Computed values

1. isolated neutral Ni–Rb atom pair, lowest state found, φ defined by V(r) = (Z_1Z_2e²/4πε_0r)φ(r): scalar-relativistic r²SCAN (remark: not checked against measurements) screening function Φ(R = 2 Å) 1.99e-05, screening function Φ(R = 2.2 Å) -6.18e-05, screening function Φ(R = 2.4 Å) -0.000160
2. isolated neutral Sc–Ir atom pair, lowest state found, φ defined by V(r) = (Z_1Z_2e²/4πε_0r)φ(r): scalar-relativistic r²SCAN (remark: not checked against measurements; lacks spin-orbit coupling, which matters here) screening function Φ(R = 1.6 Å) -4.98e-05, screening function Φ(R = 1.8 Å) -0.000376
3. isolated neutral B–Pb atom pair, lowest state found, φ defined by V(r) = (Z_1Z_2e²/4πε_0r)φ(r): scalar-relativistic r²SCAN (remark: not checked against measurements) screening function Φ(R = 0.5 Å) 0.0587, screening function Φ(R = 0.6 Å) 0.0405, screening function Φ(R = 0.7 Å) 0.0278
4. an isolated pair of neutral Sc and Cs atoms, lowest electronic state found, the interaction energy over the bare nuclei's repulsion: scalar-relativistic r²SCAN (remark: not checked against measurements) screening function Φ(R = 0.6 Å) 0.0387, screening function Φ(R = 0.7 Å) 0.0270, screening function Φ(R = 0.8 Å) 0.0198, screening function Φ(R = 0.9 Å) 0.0150, screening function Φ(R = 1 Å) 0.0114, screening function Φ(R = 1.1 Å) 0.00851
5. isolated neutral As–In atom pair, lowest state found, φ defined by V(r) = (Z_1Z_2e²/4πε_0r)φ(r): scalar-relativistic r²SCAN (remark: not checked against measurements) screening function Φ(R = 0.3 Å) 0.126, screening function Φ(R = 0.35 Å) 0.0993, screening function Φ(R = 0.4 Å) 0.0802, screening function Φ(R = 0.45 Å) 0.0639, screening function Φ(R = 0.5 Å) 0.0507, screening function Φ(R = 0.6 Å) 0.0336
6. isolated neutral F–Hf atom pair, lowest state found, φ defined by V(r) = (Z_1Z_2e²/4πε_0r)φ(r): scalar-relativistic r²SCAN (remark: not checked against measurements) screening function Φ(R = 0.5 Å) 0.0503, screening function Φ(R = 0.6 Å) 0.0328, screening function Φ(R = 0.7 Å) 0.0212
7. an isolated pair of neutral V and Rb atoms, lowest electronic state found, the interaction energy over the bare nuclei's repulsion: scalar-relativistic r²SCAN (remark: not checked against measurements; r2SCAN's free V atom has a configuration that isn't the lowest in CCSD(T)) screening function Φ(R = 2.6 Å) -1.6e-05, screening function Φ(R = 2.8 Å) -8e-05
8. an isolated pair of neutral Ni and Pb atoms, lowest electronic state found, the interaction energy over the bare nuclei's repulsion: scalar-relativistic r²SCAN (remark: not checked against measurements) screening function Φ(R = 0.35 Å) 0.0856, screening function Φ(R = 0.4 Å) 0.0670, screening function Φ(R = 0.45 Å) 0.0533, screening function Φ(R = 0.5 Å) 0.0427, screening function Φ(R = 0.6 Å) 0.0271, screening function Φ(R = 0.7 Å) 0.0176
9. isolated neutral Rh–La atom pair, lowest state found, φ defined by V(r) = (Z_1Z_2e²/4πε_0r)φ(r): scalar-relativistic r²SCAN (remark: not checked against measurements) screening function Φ(R = 0.35 Å) 0.0877, screening function Φ(R = 0.4 Å) 0.0695, screening function Φ(R = 0.45 Å) 0.0563, screening function Φ(R = 0.5 Å) 0.0461, screening function Φ(R = 0.6 Å) 0.0309, screening function Φ(R = 0.7 Å) 0.0208
10. isolated neutral Be–O atom pair, lowest state found, φ defined by V(r) = (Z_1Z_2e²/4πε_0r)φ(r): scalar-relativistic r²SCAN (remark: not checked against measurements) screening function Φ(R = 0.25 Å) 0.279, screening function Φ(R = 0.3 Å) 0.222, screening function Φ(R = 0.35 Å) 0.180, screening function Φ(R = 0.4 Å) 0.149, screening function Φ(R = 0.45 Å) 0.126, screening function Φ(R = 0.5 Å) 0.109
11. isolated neutral Hf–Pt atom pair, lowest state found, φ defined by V(r) = (Z_1Z_2e²/4πε_0r)φ(r): scalar-relativistic r²SCAN (remark: not checked against measurements) screening function Φ(R = 1 Å) 0.00348
12. an isolated pair of neutral K and In atoms, lowest electronic state found, the interaction energy over the bare nuclei's repulsion: scalar-relativistic r²SCAN (remark: not checked against measurements) screening function Φ(R = 0.6 Å) 0.0436, screening function Φ(R = 0.7 Å) 0.0298, screening function Φ(R = 0.8 Å) 0.0207, screening function Φ(R = 0.9 Å) 0.0148, screening function Φ(R = 1 Å) 0.0110, screening function Φ(R = 1.1 Å) 0.00822
13. isolated neutral Nb–I atom pair, lowest state found, φ defined by V(r) = (Z_1Z_2e²/4πε_0r)φ(r): scalar-relativistic r²SCAN (remark: not checked against measurements) screening function Φ(R = 1.4 Å) 0.00254, screening function Φ(R = 1.5 Å) 0.00181, screening function Φ(R = 1.6 Å) 0.00126, screening function Φ(R = 1.8 Å) 0.000538, screening function Φ(R = 2 Å) 0.000122, screening function Φ(R = 2.2 Å) -0.000108
14. isolated neutral Cr–Ir atom pair, lowest state found, φ defined by V(r) = (Z_1Z_2e²/4πε_0r)φ(r): scalar-relativistic r²SCAN (remark: not checked against measurements; lacks spin-orbit coupling, which matters here) screening function Φ(R = 1 Å) 0.00509, screening function Φ(R = 1.1 Å) 0.00331, screening function Φ(R = 1.2 Å) 0.00209, screening function Φ(R = 1.3 Å) 0.00126, screening function Φ(R = 1.4 Å) 0.000710, screening function Φ(R = 1.5 Å) 0.000351
15. isolated neutral Tc–Ag atom pair, lowest state found, φ defined by V(r) = (Z_1Z_2e²/4πε_0r)φ(r): scalar-relativistic r²SCAN (remark: not checked against measurements) screening function Φ(R = 0.8 Å) 0.0155, screening function Φ(R = 0.9 Å) 0.0103, screening function Φ(R = 1 Å) 0.00706
16. isolated neutral He–La atom pair, lowest state found, φ defined by V(r) = (Z_1Z_2e²/4πε_0r)φ(r): scalar-relativistic r²SCAN (remark: not checked against measurements; r2SCAN's free La atom has a configuration that isn't the lowest in CCSD(T)) screening function Φ(R = 0.6 Å) 0.0610, screening function Φ(R = 0.7 Å) 0.0438, screening function Φ(R = 0.8 Å) 0.0317, screening function Φ(R = 0.9 Å) 0.0234, screening function Φ(R = 1 Å) 0.0175, screening function Φ(R = 1.1 Å) 0.0133
17. isolated neutral Zr–In atom pair, lowest state found, φ defined by V(r) = (Z_1Z_2e²/4πε_0r)φ(r): scalar-relativistic r²SCAN (remark: not checked against measurements) screening function Φ(R = 0.7 Å) 0.0242, screening function Φ(R = 0.8 Å) 0.0164, screening function Φ(R = 0.9 Å) 0.0113, screening function Φ(R = 1 Å) 0.00797
18. an isolated pair of neutral Te and I atoms, lowest electronic state found, the interaction energy over the bare nuclei's repulsion: scalar-relativistic r²SCAN (remark: not checked against measurements) screening function Φ(R = 2.4 Å) -0.000103
19. isolated neutral Be–S atom pair, lowest state found, φ defined by V(r) = (Z_1Z_2e²/4πε_0r)φ(r): scalar-relativistic r²SCAN (remark: not checked against measurements) screening function Φ(R = 0.3 Å) 0.238, screening function Φ(R = 0.35 Å) 0.196, screening function Φ(R = 0.4 Å) 0.160, screening function Φ(R = 0.45 Å) 0.132, screening function Φ(R = 0.5 Å) 0.109, screening function Φ(R = 0.6 Å) 0.0762
20. isolated neutral Sr–Hg atom pair, lowest state found, φ defined by V(r) = (Z_1Z_2e²/4πε_0r)φ(r): scalar-relativistic r²SCAN (remark: not checked against measurements) screening function Φ(R = 0.35 Å) 0.0824, screening function Φ(R = 0.4 Å) 0.0650, screening function Φ(R = 0.45 Å) 0.0514, screening function Φ(R = 0.5 Å) 0.0406, screening function Φ(R = 0.6 Å) 0.0264, screening function Φ(R = 0.7 Å) 0.0181
21. isolated neutral I–Cs atom pair, lowest state found, φ defined by V(r) = (Z_1Z_2e²/4πε_0r)φ(r): scalar-relativistic r²SCAN (remark: not checked against measurements) screening function Φ(R = 0.35 Å) 0.0862, screening function Φ(R = 0.4 Å) 0.0688, screening function Φ(R = 0.45 Å) 0.0555, screening function Φ(R = 0.5 Å) 0.0453, screening function Φ(R = 0.6 Å) 0.0301, screening function Φ(R = 0.7 Å) 0.0212
22. isolated neutral V–Ba atom pair, lowest state found, φ defined by V(r) = (Z_1Z_2e²/4πε_0r)φ(r): scalar-relativistic r²SCAN (remark: not checked against measurements) screening function Φ(R = 0.3 Å) 0.130, screening function Φ(R = 0.35 Å) 0.103, screening function Φ(R = 0.4 Å) 0.0828, screening function Φ(R = 0.45 Å) 0.0673, screening function Φ(R = 0.5 Å) 0.0541, screening function Φ(R = 0.6 Å) 0.0351
23. isolated neutral Be–Cs atom pair, lowest state found, φ defined by V(r) = (Z_1Z_2e²/4πε_0r)φ(r): scalar-relativistic r²SCAN (remark: not checked against measurements) screening function Φ(R = 1.5 Å) 0.00492, screening function Φ(R = 1.6 Å) 0.00377, screening function Φ(R = 1.8 Å) 0.00234, screening function Φ(R = 2 Å) 0.00162, screening function Φ(R = 2.2 Å) 0.00114, screening function Φ(R = 2.4 Å) 0.000654
24. isolated neutral As–Tc atom pair, lowest state found, φ defined by V(r) = (Z_1Z_2e²/4πε_0r)φ(r): scalar-relativistic r²SCAN (remark: not checked against measurements) screening function Φ(R = 0.7 Å) 0.0224, screening function Φ(R = 0.8 Å) 0.0156, screening function Φ(R = 0.9 Å) 0.0111
25. isolated neutral Y–Cs atom pair, lowest state found, φ defined by V(r) = (Z_1Z_2e²/4πε_0r)φ(r): scalar-relativistic r²SCAN (remark: not checked against measurements) screening function Φ(R = 1.4 Å) 0.00306, screening function Φ(R = 1.5 Å) 0.00232, screening function Φ(R = 1.6 Å) 0.00176, screening function Φ(R = 1.8 Å) 0.00101, screening function Φ(R = 2 Å) 0.000567, screening function Φ(R = 2.2 Å) 0.000302
26. isolated neutral Sc–Ru atom pair, lowest state found, φ defined by V(r) = (Z_1Z_2e²/4πε_0r)φ(r): scalar-relativistic r²SCAN (remark: not checked against measurements) screening function Φ(R = 1.2 Å) 0.00299, screening function Φ(R = 1.3 Å) 0.00168, screening function Φ(R = 1.4 Å) 0.000774, screening function Φ(R = 1.5 Å) 0.000176, screening function Φ(R = 1.6 Å) -0.000197, screening function Φ(R = 1.8 Å) -0.000514
27. isolated neutral Ga–Ag atom pair, lowest state found, φ defined by V(r) = (Z_1Z_2e²/4πε_0r)φ(r): scalar-relativistic r²SCAN (remark: not checked against measurements) screening function Φ(R = 0.3 Å) 0.130, screening function Φ(R = 0.35 Å) 0.101, screening function Φ(R = 0.4 Å) 0.0806, screening function Φ(R = 0.45 Å) 0.0655, screening function Φ(R = 0.5 Å) 0.0520, screening function Φ(R = 0.6 Å) 0.0330
28. isolated neutral Ar–Lu atom pair, lowest state found, φ defined by V(r) = (Z_1Z_2e²/4πε_0r)φ(r): scalar-relativistic r²SCAN (remark: not checked against measurements) screening function Φ(R = 3.5 Å) 8.19e-06
29. isolated neutral Pt–Bi atom pair, lowest state found, φ defined by V(r) = (Z_1Z_2e²/4πε_0r)φ(r): scalar-relativistic r²SCAN (remark: not checked against measurements) screening function Φ(R = 1 Å) 0.00427, screening function Φ(R = 1.1 Å) 0.00301
30. isolated neutral Be–Rb atom pair, lowest state found, φ defined by V(r) = (Z_1Z_2e²/4πε_0r)φ(r): scalar-relativistic r²SCAN (remark: not checked against measurements) screening function Φ(R = 1.4 Å) 0.00681, screening function Φ(R = 1.5 Å) 0.00538, screening function Φ(R = 1.6 Å) 0.00437, screening function Φ(R = 1.8 Å) 0.00317, screening function Φ(R = 2 Å) 0.00225, screening function Φ(R = 2.2 Å) 0.00147
31. isolated neutral Sc–Te atom pair, lowest state found, φ defined by V(r) = (Z_1Z_2e²/4πε_0r)φ(r): scalar-relativistic r²SCAN (remark: not checked against measurements) screening function Φ(R = 2 Å) -6.41e-05, screening function Φ(R = 2.2 Å) -0.000413
32. isolated neutral H–O atom pair, lowest state found, φ defined by V(r) = (Z_1Z_2e²/4πε_0r)φ(r): scalar-relativistic r²SCAN (remark: not checked against measurements) screening function Φ(R = 0.05 Å) 0.754, screening function Φ(R = 0.07 Å) 0.684, screening function Φ(R = 0.1 Å) 0.599, screening function Φ(R = 0.125 Å) 0.541, screening function Φ(R = 0.15 Å) 0.490, screening function Φ(R = 0.2 Å) 0.398